First-principles data

1. [Sc(C2H7O7P2)(H2O)6]²⁺ in aqueous solution, square antiprismatic, singlet, ligand bound by 2 phosphoryl O, protonated at alcohol O and phosphoryl O ×3; ligand, in any protonation state: 1-hydroxyethane-1,1-diphosphonate: B3LYP-D4/C-PCM with no outer waters highest harmonic frequency 3837 cm^-1
2. [Co(C2H3N3)2(H2O)4]³⁺(aq), octahedral, singlet, ligand bound by 2 ring N, protonated at ring N ×2; ligand, in any protonation state: 1,2,4-triazole: B3LYP-D4/C-PCM with no outer waters highest harmonic frequency 3771 cm^-1
3. aqueous [V(NH3)(OH)(H2O)4]²⁺, octahedral, triplet: B3LYP-D4/C-PCM with no outer waters highest harmonic frequency 3815 cm^-1
4. aqueous [TaO(C9H6NO)(OH)3]⁻, distorted octahedral, singlet, ligand bound by 1 phenolic O and 1 ring N; ligand, in any protonation state: 8-hydroxyquinolinate: B3LYP-D4/C-PCM with no outer waters highest harmonic frequency 3828 cm^-1
5. [Cu(NH2OH)3(H2O)3]²⁺ in aqueous solution, octahedral, doublet, ligand bound by 1 O on N and 2 amine N, protonated at O on N ×2 and amine N; ligand, in any protonation state: hydroxylamine: B3LYP-D4/C-PCM with no outer waters highest harmonic frequency 3841 cm^-1
6. aqueous [Ce(C2O4)(H2O)7]⁺ ion, capped square antiprismatic, doublet, ligand bound by 2 carboxyl O; ligand, in any protonation state: oxalate: B3LYP-D4/C-PCM with no outer waters highest harmonic frequency 3842 cm^-1
7. aqueous [Co(CH2N5)(OH)(H2O)4]⁺, octahedral, singlet, ligand bound by 1 ring N; ligand, in any protonation state: 5-aminotetrazolate: B3LYP-D4/C-PCM with no outer waters (remark: a structure keeps a stray imaginary mode) highest harmonic frequency 3795 cm^-1
8. aqueous [Cr(C2H4NO2)2(H2O)2]⁺ ion, octahedral, quartet, ligand bound by 2 amine N and 2 carboxyl O; ligand, in any protonation state: glycinate: B3LYP-D4/C-PCM with no outer waters highest harmonic frequency 3804 cm^-1